Computed values

We ran ωB97X-D3(BJ) on an intermediate of the gas-phase protolysis WH2Cp2 + PH3 → WH2(PH2)Cp + CpH (singlet, W–C not yet broken, W–P already formed, no other reacting bond present) and found that its W-C internuclear distance for the bond broken in going from reactants to products is 2.31 Å, its W-C MBO (bond broken on reaction) is 2.24, its H-P internuclear distance for the bond broken in going from reactants to products is 2.41 Å, its H-P MBO (bond broken on reaction) is 0.06, its W-P bond distance (bond that forms during the reaction) is 2.47 Å and its W-P MBO (bond formed on reaction) is 1.14.